1. chalcopyrite ZnGeP2 (I-42d, No. 122), (101) surface plane: r2SCAN+rVV10 surface energy 1.09 J/m²
2. Cu2 Ni1 O6 Te1 (Ibca, No. 73), temperature: 300: r2SCAN+U share of the heat-carrying phonons' scattering that is by four-phonon collisions at 300 K by the Boltzmann equation in r2SCAN+U 15.8 %, free path beyond which half of the heat is carried at 300 K by the Boltzmann equation in r2SCAN+U 4.2 nm, rise in the lattice thermal conductivity in r2SCAN+U at 300 K with one isotope of each element 0.2 %